| Crystal | Space group | Theory | Enthalpy of formation [eV atom⁻¹] | measured |
|---|---|---|---|---|
| monoclinic Cd3TeO6 | - | r²SCAN | -1.30 | - |
| Cu2Sm2Ba4O9 | P-4n2 | r2SCAN+U | -2.72 | - |
| ThRu3Si2 | P6/mmm | r²SCAN | -0.77 | - |
| Au4MnZr | P4/mmm | r²SCAN | -0.45 | - |
| AgCu2CoF8 | P1 | r2SCAN+U+rVV10 | -1.77 | - |
| ordered ZrI0.5Cl2.5 | Amm2 | r2SCAN+rVV10 | -1.94 | - |
| Pt3MnBa2Sb4 | P-4m2 | r2SCAN+rVV10 | -0.86 | - |
| RbHgFe2Br8 | P-1 | r2SCAN+U+rVV10 | -0.85 | - |
| Be2EuK2F8 | R-3m | r²SCAN | -3.56 | - |
| Ti2ScTe4 | C2/m | r2SCAN+rVV10 | -1.06 | - |
| InAu14Mn | Amm2 | r²SCAN | -0.06 | - |
| Os2Y2Ge2B | C2/m | r²SCAN | -0.72 | - |
| Ba2Rh3AgSn4 | P-4m2 | r²SCAN | -0.55 | - |
| Y2CaSrSe4 | P2/m | r2SCAN+rVV10 | -2.18 | - |
| PbO | Fmm2 | r2SCAN+rVV10 | -1.20 | PbO (phase not stated): formation enthalpy -217.86 kJ/mol (298 K) |
| In4TlBr5 | Immm | r2SCAN+rVV10 | -0.72 | - |
| GaAg3Ba4 | Pmm2 | r²SCAN | -0.29 | - |
| GaZn4Sc5 | P4/mmm | r²SCAN | -0.46 | - |
| Ni2Co3 | R-3m | r²SCAN | 0.01 | - |
| FeMn4Nb | F-43m | r²SCAN | 0.13 | - |
| AcNa3O3 | Pm-3m | r²SCAN | -2.14 | - |
| Ir4HfMg3 | P4/mmm | r²SCAN | -0.65 | - |
| Mn2FrP6O18 | C2/m | r2SCAN+U | -2.41 | - |
| Pu3Fr2S6 | C2/m | r2SCAN+rVV10 | -1.90 | - |
| FrClF4 | Immm | r²SCAN | -1.53 | - |
| C14H16N4O3 | P-1 | r2SCAN+rVV10 | -0.24 | - |
| Bi2Sn3In4 | C2/m | r2SCAN+rVV10 | 0.06 | - |
| RuCa4 | Ibam | r2SCAN+rVV10 | 0.10 | - |
| V2CoPd9 | P4/mmm | r²SCAN | -0.19 | - |
| ZnLi10P4S16 | P1 | r²SCAN | -1.01 | - |
| BiLaF6 | Amm2 | r²SCAN | -3.54 | - |
| Y2RbCsSe4 | P-6m2 | r2SCAN+rVV10 | -2.04 | - |